rhombohedral CaPtF6(01-12)/cubic InSb(110) interface; r2SCAN+rVV10 with HSE06 band edges; barrier height for holes going from CaPtF6 to InSb -3.98 eV; barrier height for electrons going from InSb to CaPtF6 0.574 eV
trigonal CaMg2Sb2(10-11)/TiO2(100) (P4_2/mnm) interface; r2SCAN+rVV10 with HSE06 band edges; barrier height for holes going from CaMg2Sb2 to TiO2 3.10 eV; barrier height for electrons going from TiO2 to CaMg2Sb2 0.902 eV
R-3m TlErS2(0001) on Cmcm Ta3N5(001); r2SCAN+rVV10 with HSE06 band edges (remark: 4f levels left out); barrier height for holes going from TlErS2 to Ta3N5 1.29 eV; barrier height for electrons going from Ta3N5 to TlErS2 0.869 eV
F-43m GaAs(110) on Fd-3m ZnGa2O4(110); r2SCAN+rVV10 with HSE06 band edges; barrier height for holes going from GaAs to ZnGa2O4 3.33 eV; barrier height for electrons going from ZnGa2O4 to GaAs 0.218 eV
cubic BaS(100)/orthorhombic ZrO2(100) interface; r2SCAN+rVV10 with HSE06 band edges; barrier height for holes going from BaS to ZrO2 1.79 eV; barrier height for electrons going from ZrO2 to BaS -0.645 eV
R-3m CuRhO2(01-12) on Fm-3m MgO(100); r2SCAN+rVV10 with HSE06 band edges; barrier height for holes going from CuRhO2 to MgO 1.91 eV; barrier height for electrons going from MgO to CuRhO2 -2.50 eV
cubic Dy2O3(110)/cubic Ar(110) interface; r2SCAN+rVV10 with HSE06 band edges (remark: 4f levels left out); barrier height for holes going from Dy2O3 to Ar 5.45 eV; barrier height for electrons going from Ar to Dy2O3 0.535 eV
orthorhombic Au2O3(100)/hexagonal WSe2(0001) interface; r2SCAN+rVV10 with HSE06 band edges; barrier height for holes going from Au2O3 to WSe2 -1.47 eV; barrier height for electrons going from WSe2 to Au2O3 -0.380 eV
R-3m SnSb2Te4(0001) on Fd-3m Si(111), fit 2; r2SCAN+rVV10 with HSE06 band edges; barrier height for holes going from SnSb2Te4 to Si 0.218 eV; barrier height for electrons going from Si to SnSb2Te4 -0.680 eV
orthorhombic Zn2PN3(100)/HfO2(011) (Pbca) interface, lattice match 2; r2SCAN+rVV10 with HSE06 band edges; barrier height for holes going from Zn2PN3 to HfO2 1.96 eV; barrier height for electrons going from HfO2 to Zn2PN3 0.167 eV
tetragonal LaCuOSe(102)/tetragonal CuInSe2(110) interface; r2SCAN+rVV10 with HSE06 band edges; barrier height for holes going from LaCuOSe to CuInSe2 0.0815 eV; barrier height for electrons going from CuInSe2 to LaCuOSe 1.96 eV
R-3 ZnSnF6(01-12) on Fm-3m CaF2(110); r2SCAN+rVV10 with HSE06 band edges; barrier height for holes going from ZnSnF6 to CaF2 -3.35 eV; barrier height for electrons going from CaF2 to ZnSnF6 -6.52 eV
cubic BeTe(110)/orthorhombic LaInO3(100) interface; r2SCAN+rVV10 with HSE06 band edges; barrier height for holes going from BeTe to LaInO3 2.09 eV; barrier height for electrons going from LaInO3 to BeTe 0.127 eV
cubic TmN(100)/tetragonal AgInTe2(001) interface; r2SCAN+rVV10 with HSE06 band edges (remark: 4f levels left out); barrier height for holes going from TmN to AgInTe2 -0.119 eV; barrier height for electrons going from AgInTe2 to TmN 0.0192 eV
cubic K2O(110)/tetragonal CuGaSe2(110) interface; r2SCAN+rVV10 with HSE06 band edges; barrier height for holes going from K2O to CuGaSe2 -0.733 eV; barrier height for electrons going from CuGaSe2 to K2O 1.12 eV
cubic TiPtGe(110)/cubic InP(110) interface; r2SCAN+rVV10 with HSE06 band edges; barrier height for holes going from TiPtGe to InP 0.924 eV; barrier height for electrons going from InP to TiPtGe 1.05 eV
Pnma CuSbS2(001) on I4/mmm Sr3Ti2O7(001); r2SCAN+rVV10 with HSE06 band edges; barrier height for holes going from CuSbS2 to Sr3Ti2O7 0.427 eV; barrier height for electrons going from Sr3Ti2O7 to CuSbS2 -1.39 eV
orthorhombic Si2N2O(110)/tetragonal MgTa2O6(101) interface; r2SCAN+rVV10 with HSE06 band edges; barrier height for holes going from Si2N2O to MgTa2O6 0.761 eV; barrier height for electrons going from MgTa2O6 to Si2N2O 2.97 eV
cubic AgCl(100)/monoclinic Ba2TiO4(001) interface; r2SCAN+rVV10 with HSE06 band edges; barrier height for holes going from AgCl to Ba2TiO4 1.03 eV; barrier height for electrons going from Ba2TiO4 to AgCl -2.37 eV
cubic Y2O3(110)/cubic MgS(100) interface; r2SCAN+rVV10 with HSE06 band edges; barrier height for holes going from Y2O3 to MgS -2.33 eV; barrier height for electrons going from MgS to Y2O3 -0.490 eV
cubic ZnS(110)/orthorhombic GdGaO3(100) interface; r2SCAN+rVV10 with HSE06 band edges (remark: 4f levels left out); barrier height for holes going from ZnS to GdGaO3 2.21 eV; barrier height for electrons going from GdGaO3 to ZnS -0.206 eV
P63/mmc GaS(0001) on P63mc PbI2(0001) [4H polytype]; r2SCAN+rVV10 with HSE06 band edges; barrier height for holes going from GaS to PbI2 0.515 eV; barrier height for electrons going from PbI2 to GaS 0.594 eV
cubic CaS(100)/tetragonal AlGaAs2(001) [zincblende (100)] interface; r2SCAN+rVV10 with HSE06 band edges; barrier height for holes going from CaS to AlGaAs2 -1.71 eV; barrier height for electrons going from AlGaAs2 to CaS -0.0609 eV
cubic AgCl(111)/hexagonal BN(0001) interface; r2SCAN+rVV10 with HSE06 band edges; barrier height for holes going from AgCl to BN 0.651 eV; barrier height for electrons going from BN to AgCl -2.51 eV
trigonal Ba5Nb4O15(0001)/hexagonal WSe2(0001) interface; r2SCAN+rVV10 with HSE06 band edges; barrier height for holes going from Ba5Nb4O15 to WSe2 -1.19 eV; barrier height for electrons going from WSe2 to Ba5Nb4O15 1.50 eV
Cmc21 Ag5SbS4(110) on R-3m Bi2Te2Se(0001); r2SCAN+rVV10 with HSE06 band edges; barrier height for holes going from Ag5SbS4 to Bi2Te2Se -0.562 eV; barrier height for electrons going from Bi2Te2Se to Ag5SbS4 0.621 eV
tetragonal HgCdTe2(001) [zincblende (100)]/tetragonal MgTa2O6(100) interface; r2SCAN+rVV10 with HSE06 band edges; barrier height for holes going from HgCdTe2 to MgTa2O6 3.39 eV; barrier height for electrons going from MgTa2O6 to HgCdTe2 -0.617 eV
R-3m CuGaO2(01-12) on F-43m NbFeSb(100); r2SCAN+rVV10 with HSE06 band edges; barrier height for holes going from CuGaO2 to NbFeSb -1.33 eV; barrier height for electrons going from NbFeSb to CuGaO2 -0.148 eV
hexagonal ZnS(0001)A [4H polytype]/GaSe(0001) (P-6m2) interface; r2SCAN+rVV10 with HSE06 band edges; barrier height for holes going from ZnS to GaSe -1.44 eV; barrier height for electrons going from GaSe to ZnS 0.222 eV
cubic LaAlO3(110)/monoclinic Bi2In4S9(100) interface; r2SCAN+rVV10 with HSE06 band edges; barrier height for holes going from LaAlO3 to Bi2In4S9 -0.137 eV; barrier height for electrons going from Bi2In4S9 to LaAlO3 2.43 eV
orthorhombic KAs(010)/rhombohedral Sb2Te3(0001) interface; r2SCAN+rVV10 with HSE06 band edges; barrier height for holes going from KAs to Sb2Te3 0.418 eV; barrier height for electrons going from Sb2Te3 to KAs 1.55 eV
hexagonal MoTe2(0001)/trigonal SrGeTeO6(0001) interface; r2SCAN+rVV10 with HSE06 band edges; barrier height for holes going from MoTe2 to SrGeTeO6 1.16 eV; barrier height for electrons going from SrGeTeO6 to MoTe2 -2.88 eV